insertion SiH₂I₂(g) + SiHCl(g) → SiH₂ClSiHI₂(g) / PBE0-D3(BJ)//ωB97X-D3(BJ) / reaction enthalpy at 298 K -211.7 kJ/mol
chlorine substituting for oxygen in amorphous indium gallium oxide with In:Ga = 2:1 / HISS (remark: a learned potential made the glass; not checked against measurements; only 4 of 8 sites gave a value; the sites that gave a value needn't be typical; some of the neutral vacancies are shallow in r2SCAN, and may ionise in a larger cell) / standard deviation over sites of the Fermi level, counted upwards from the conduction band minimum, at which the ion takes two electrons and parts into a neutral O vacancy and a distant ion (charge +1) 0.38 eV
SiO₂(101) (α-cristobalite, 4.9 single silanols/nm²), band of the O-H stretch of weakly hydrogen-bonded OH bonded to Si (the higher in wavenumber of 2 such; 2 modes per cell) at the reacting site before the step O-SiMe3* + HfCl4 → O-HfCl3* + SiMe3Cl (earlier: SiMe3(NMe2) binds at O-H and loses NMe2 as HNMe2), cell area 1.6 nm² / r2SCAN+rVV10 (remark: such values missed their lab check in r2SCAN+rVV10; rough for a hydrogen-bonded group) / anharmonic wavenumber (Morse estimate) 3556 cm-1
Cl diffusion along the Σ5 (001) twist grain boundary in fcc Cu / GGA-PBEsol (remark: the same calculation in r2SCAN missed its lab check) / activation energy including any defect formation (along [310]) 0.97 eV / activation energy including any defect formation (along [-130]) 0.97 eV
the gas-phase silylation Sn(N(CH3)2)4 + Si2H6 → Sn(N(CH3)2)3(SiH3) + SiH3N(CH3)2 / transition-state theory with Eckart tunneling on ωB97M-V//ωB97X-D3(BJ) (remark: not checked against measurements) / log10 of the rate constant in cm³ molecule⁻¹ s⁻¹ (100 °C, high-pressure limit) -27.6 / log10 of the rate constant in cm³ molecule⁻¹ s⁻¹ (200 °C, high-pressure limit) -25.1 / log10 of the rate constant in cm³ molecule⁻¹ s⁻¹ (300 °C, high-pressure limit) -23.4 / log10 of the rate constant in cm³ molecule⁻¹ s⁻¹ (400 °C, high-pressure limit) -22.2
GaMe3 adsorbed on GaAs(100)-(2×2), ending in As-S pairs, adsorbed without dissociation, 0.78/nm² / ωB97M-V//r2SCAN+rVV10 (remark: not checked against measurements; at best metastable, as a reacted form is lower in r2SCAN+rVV10) / adsorption energy (negative if bound) -0.88 eV
indium zinc oxide (amorphous, 1 In per 5 Zn), O atom (neighbours Zn at 1.94 Å (which has 4 O), Zn at 1.95 Å (4 O), Zn at 2.02 Å (4 O), In at 2.23 Å (6 O); 3.99 Å from the defect) at an O vacancy (charge 0; the missing O was bonded to 2 In and 2 Zn; nearest metals In at 1.2 Å, Zn at 2.0 Å, In at 2.5 Å, Zn at 2.7 Å and Zn at 3.6 Å) / r2SCAN with a full core hole (remark: such values missed their lab check; a learned potential made the glass) / shift of the onset of the O K-edge absorption (relative to the same atom without the defect) -0.06 eV / shift of the centroid of the O K-edge absorption (relative to the same atom without the defect) 0.24 eV
gas-phase abstraction Cu(P(CH3)3)(acac) + Cl → Cu(CH3C(O)CHC(CH2)O)(P(CH3)3) + HCl, acac: acetylacetonate / transition-state theory with Eckart tunneling on PW6B95-D3(BJ)//ωB97X-D3(BJ) (remark: not checked against measurements; overstated, as the saddle lies below the reactants; the pair may be trapped as a complex) / log10 of the rate constant in cm³ molecule⁻¹ s⁻¹ (100 °C, high-pressure limit) -9.4 / log10 of the rate constant in cm³ molecule⁻¹ s⁻¹ (200 °C, high-pressure limit) -9.4 / log10 of the rate constant in cm³ molecule⁻¹ s⁻¹ (300 °C, high-pressure limit) -9.4 / log10 of the rate constant in cm³ molecule⁻¹ s⁻¹ (400 °C, high-pressure limit) -9.6